Crystal & Symmetry & System & Theory & Remark & Result \\
\hline
wurtzite GaN & - & beryllium interstitial adjacent to a phosphorus substitutional on nitrogen (Be_i–P_N), charge +1, spin 1/2, about Cs symmetry, nucleus: Ga with 4 N at 1.93 to 2.02 Å, 3.74 Å from the atom with the most spin, mean of 2 alike & r2SCAN on HSE06 geometries & this charge is never the stable one; the isotropic part lacks core polarization; in a test radical the isotropic part was over 25% off the all-electron value & Fermi contact term for ⁶⁹Ga 77.3 MHz; ⁶⁹Ga anisotropic hyperfine parameter b (A∥ = a + 2b) 2.41 MHz \\
amorphous ternary oxide containing indium and gallium in a mole ratio of 1 to 2 & - & O atom (bonded to 1 In and 2 Ga at 1.85 to 2.16 Å) (the lower in coupling of 2 such), defect-free, quenched sample 6 & LAK on r2SCAN geometries & such values missed their lab check; a learned potential made the glass & nuclear quadrupole coupling constant C_Q of ¹⁷O 3.06 MHz \\
CoTi & Pm-3m & C migration by the interstitial mechanism, at the highest saddle for diffusion in three dimensions, C next to 3 Co and 4 Ti, host Co displaced off the lattice sites & r2SCAN meta-GGA & run without spin, though r2SCAN and PBEsol would make the crystal ferromagnetic; rough, from a coarse k-mesh & relaxation volume 12.8 Å³ \\
amorphous ternary oxide containing indium and zinc in a mole ratio of 2 to 1 & - & O atom (of a hydroxyl; neighbours Zn at 2.01 Å (which has 5 O), Zn at 2.15 Å (5 O), In at 2.19 Å (6 O); H at 0.965 Å; 0.96 Å from the defect) at interstitial H (charge -1; as a hydroxyl; nearest metals Zn at 2.4 Å, In at 2.5 Å, Zn at 2.8 Å, Zn at 2.8 Å and Zn at 2.9 Å) & HSE06 ΔSCF on r2SCAN geometries & a learned potential made the glass; it may ionize in a larger cell; metals trap two of the electrons, and in HSE06 such forms are almost never as stable as charge +1; includes a lasting rearrangement of the glass; without the cell's charged background, about 0.2 eV higher per unit of positive charge & O 1s core-level binding energy shift relative to the O average in the defect-free film 1.34 eV \\
amorphous ternary oxide containing indium and zinc in a mole ratio of 1 to 2 & - & O atom (of a hydroxyl; neighbours Zn at 1.93 Å (which has 4 O), In at 2.27 Å (7 O), Zn at 2.36 Å (5 O); H at 0.986 Å; 0.99 Å from the defect) at interstitial H (charge -1; as a hydroxyl; nearest metals Zn at 2.2 Å, Zn at 2.4 Å, Zn at 2.5 Å, In at 2.7 Å and In at 2.7 Å) & HSE06 on r2SCAN geometries & such values missed their lab check; a learned potential made the glass; metals trap two of the electrons, and in HSE06 such forms are almost never as stable as charge +1; includes a lasting rearrangement of the glass & nuclear quadrupole coupling constant C_Q of ¹⁷O -4.59 MHz; asymmetry parameter η of the electric field gradient tensor 0.63 \\
bare α-Al2O3(0001) & - & reaction GaEt3 → GaEt2* + Et* (dissociative adsorption), 1.37 nm² cell & r2SCAN+rVV10 & - & calculated pre-reaction bandgap of the thin slab with surface states included 5.36 eV; calculated thin-slab band gap including surface states with the products adsorbed 4.64 eV \\
reaction Cu(P(CH3)3)(acac)* → Cu(acac)* + P(CH3)3* on Al-terminated θ-CuAl2(001) precovered with 1.6 acac per nm² & - & 1.83 nm² cell, acac: acetylacetonate & harmonic transition-state theory on RPBE//rev-vdW-DF2 & the saddle has no imaginary mode on a rigid slab; the surface itself rearranges; any barrier to entering the layer is left out; may be too fast, as any rise to the separated fragments isn't counted & log10 of the unblocked reaction probability per gas-surface encounter at 300 °C (no blocking by the layer) -8.5 \\
m-HfO2 & - & yttrium substitutional on hafnium adjacent to a lutetium substitutional on hafnium (YHf–LuHf), charge -1, spin 1/2, about C1 symmetry, nucleus: Y with 7 O at 2.17 to 2.34 Å, part of the defect, 2.34 Å from the atom with the most spin & PBEsol on HSE06 geometries & this charge is never the stable one & net unpaired spin inside the atomic Voronoi polyhedron -0.005 electrons \\
a-InGaZnO (In:Ga:Zn = 5:1:6) & - & Zn atom (bonded to 4 O; 3.05 Å from the defect) at an O vacancy (charge 0; the missing O was bonded to 2 In and 2 Zn; nearest metals In at 1.7 Å, Zn at 1.7 Å, In at 2.4 Å, Zn at 2.7 Å and Zn at 3.1 Å) & LAK on r2SCAN geometries & such values missed their lab check; a learned potential made the glass & zinc-67 quadrupolar coupling C_Q 12.8 MHz \\
gas-phase formation of BH3 and SiH3Br from BH2Br and SiH4 via ligand exchange & - & - & transition-state theory with Eckart tunneling on ωB97M-V//ωB97X-D3(BJ) & not checked against measurements & log10(k_∞/k_coll) at 100 °C -10.8; log10(k_∞/k_coll) at 200 °C -9.3; log10(k_∞/k_coll) at 300 °C -8.3; log10(k_∞/k_coll) at 400 °C -7.5 \\
dissociation of adsorbed SiH3SiH2 into adsorbed SiH3 and SiH2 on the Si-terminated Mo3Si(110) surface precovered with 14.8 silicon atoms per nm² & - & 1.35 nm² cell & optB88-vdW//rev-vdW-DF2 & the same calculation in rev-vdW-DF2 missed its lab check on clean surfaces' barriers; the surface itself rearranges; an adsorbed state may be short-lived; the layer has a lower arrangement that the search missed & transition-state energy relative to the separately adsorbed products 1.87 eV \\
the reaction Nb(CH3)3Cl2* → Nb(CH2)(CH3)2Cl2* + H* on Si-terminated NbSi2(10-12) precovered with 13.7 Si per nm² & - & 1.53 nm² cell & harmonic transition-state theory on rev-vdW-DF2 & this method missed its lab check on clean surfaces' barriers; the layer has a lower arrangement that the search missed; may be too fast, as any rise to the separated fragments isn't counted & log10 of the fraction of gas-phase collisions with the surface that lead to reaction at 300 °C -7.8 \\
amorphous form of Ga2O3 & - & Ga atom (bonded to 4 O; 2.85 Å from the defect) at interstitial H (charge -1; as H on metal; nearest metals Ga at 1.5 Å, Ga at 2.5 Å, Ga at 2.8 Å, Ga at 3.2 Å and Ga at 3.4 Å) & HSE06 on r2SCAN geometries & such values missed their lab check; a learned potential made the glass; usually not the lowest form at this charge & ⁷¹Ga quadrupolar coupling constant C_Q 33.3 MHz \\
4H-SiC & P63mc & chlorine substitutional on carbon adjacent to a boron substitutional on carbon (ClC–BC), 4H polytype, charge -1, spin 1/2, on the hexagonal site of C and the quasi-cubic site of C, about C1 symmetry, nucleus: C with 4 Si at 1.84 to 1.90 Å, 1.84 Å from the atom with the most spin & HSE06 hybrid DFT & - & principal ¹³C hyperfine coupling constant of smallest magnitude 33.0 MHz; middle principal component of the carbon-13 HFC tensor (ordered by magnitude) 33.5 MHz; principal ¹³C hyperfine coupling constant of largest magnitude 40.0 MHz; part of the ¹³C hyperfine constant a_iso due to core-electron spin polarization -0.55 MHz \\
IrSi & Pnma & Sn migration by the vacancy mechanism, on Si's site, paired with a vacancy of Si, axes b < a < c & optB86b-vdW on r2SCAN geometries & the same calculation in r2SCAN missed its lab check; an upper bound & activation energy of diffusion at a fixed vacancy concentration 1.05 eV \\
4H polytype of SiC (P6₃mc) with oxygen substituted for 6.25% of its silicon atoms (3.0×10²¹ dopants per cm³) & - & periodic array of neutral dopants, site beside 4 C (quasi-cubic), at the undoped r2SCAN lattice, site symmetry m, no spin-orbit coupling & TASK on r2SCAN geometries & not checked against measurements; the structure may be peculiar to so small a cell; another form is close in energy, and other methods may prefer it; the valence band edge is ill-defined & energy shift upon doping of the lowest component of the split valence band maximum -0.411 eV; weight of the lowest split VBM level in the spectral function 14 %; ΔE on doping of the 2nd-lowest split VBM level -0.322 eV; share of the valence-band-edge spectral weight in the second-lowest split level 8 %; energy shift with doping of the third-lowest level split from the valence band edge 0.019 eV; spectral weight of the third-lowest component of the split valence band edge 30 % \\
rhombohedral LaAlO3 & - & magnesium substitutional on aluminum adjacent to a calcium substitutional on lanthanum (MgAl–CaLa), in its lowest form at each charge & r2SCAN meta-GGA & rough, as the host's stress is far from linear; the pair may not be bound; not checked against measurements & relaxation volume in charge state -2 with the Fermi level at the valence band maximum 5.7 Å³; Ω_rel for q = -2 with E_F at the conduction-band minimum 7.6 Å³; strain derivative of the defect formation energy, dE_f/dε, for biaxial tension in the (001) plane, q = -2, E_F at the VBM -113 meV/%; rate of change of formation energy with axial tensile strain, stress applied along [100] only, charge -2, electron chemical potential at the valence band maximum -25 meV/% \\
Si-I & - & nickel interstitial adjacent to a substitutional zinc dopant (Ni_i–Zn_Si), charge -1, spin 1/2, about Cs symmetry, nucleus: Si with 4 Si at 2.36 Å, 8.01 Å from the atom with the most spin, mean of 2 alike & HSE06 hybrid DFT & the isotropic part lacks core polarization & ²⁹Si principal hyperfine coupling constant (smallest in magnitude) -6.60 MHz; middle principal silicon-29 HFC value by magnitude -6.72 MHz; largest-magnitude principal component of A(²⁹Si) -10.6 MHz \\
initially bare bixbyite In2O3(111), after adsorbing 10.1 HCl per nm² & - & 1.78 nm² cell & r2SCAN+rVV10 & a rebuilt layer, which a real surface needn't reach & average Bader charge before modification on lifted surface O bonded to 1 added H -1.28 e; mean q_Bader(O) after modification, lifted surface O bonded to 1 added H atoms -1.27 e; O–In bond length before modification, averaged over the intact back bonds of raised surface O bonded to 1 added H 2.222 Å; average post-modification O–In bond distance over the unbroken backbonds of lifted surface O coordinated to 1 added H 2.116 Å \\
reaction WO2Cl2(g) + 3/11 chd(g) → W(s) + 3/11 CO2(g) + 15/11 CO(g) + 2 HCl(g) + 1/11 H2O(g) & - & chd: 1,3-cyclohexadiene & RPBE//rev-vdW-DF2 & this method missed its lab check, putting depositions too far uphill & E_elec(products) − E_elec(reactants) 3.27 eV; ΔG_rxn (200 °C, each gas at 1 bar) 1.40 eV; ΔG_rxn (300 °C, each gas at 1 bar) 1.06 eV; ΔG_rxn (400 °C, each gas at 1 bar) 0.72 eV \\
aqueous SiF3-OSiH3 + F⁻ reaction (Si–O cleavage, SiO2 cluster model) & - & 4 further explicit waters, etchant at 1 mol/L, associative path & DLPNO-CCSD(T)/CBS//B3LYP-D4 plus ωB97M-V/SMD solvation & this method missed its lab check; in ωB97M-V/SMD it lies below a neighboring minimum, so is no barrier from that side & TS3 Gibbs energy vs. free reactants (2 H transfers, 25 °C) 18.3 kJ mol⁻¹; G_rel of the 4th TS (H transfer, 25 °C, zero at separated reactants) 9.7 kJ mol⁻¹ \\
amorphous ternary oxide containing indium and zinc in a mole ratio of 1 to 5 & - & O atom (neighbours Zn at 1.89 Å (which has 3 O), Zn at 1.94 Å (4 O), Zn at 1.98 Å (4 O), Zn at 2.00 Å (4 O); 3.04 Å from the defect) at an O vacancy (charge +2; the missing O was bonded to 1 In and 3 Zn; nearest metals Zn at 2.4 Å, Zn at 2.5 Å, Zn at 2.7 Å, Zn at 3.1 Å and In at 3.1 Å) & LAK with a full core hole on r2SCAN geometries & such values missed their lab check; a learned potential made the glass; includes a lasting rearrangement of the glass & O K-edge absorption onset shift relative to the same atom without the defect -0.15 eV; O K-edge XAS centroid shift vs. the same atom in the defect-free structure 0.18 eV \\
InAs & F-43m & in biaxial tension in (100), equal strains in the plane, free along its normal & r2SCAN meta-GGA & - & minimum acoustic tensor eigenvalue ρv² under 18% biaxial strain 3.8 GPa \\
gas-phase reaction Hf(MeCp)2(CH3)2 + SiH3OSiOSiH3 → Hf(Si(CH3)(OSiH3)2)(MeCp)2(CH3) & - & second reactant: a molecular model of a twofold Si, which is a silylene; surface modeled: silica & ωB97X-D3(BJ) & - & activation entropy at 298 K and 1 bar relative to the separated reactants on the singlet surface -200.2 J/(mol K); zero-point energy correction to the activation enthalpy from separated reactants (singlet pathway) 6.1 kJ mol⁻¹ \\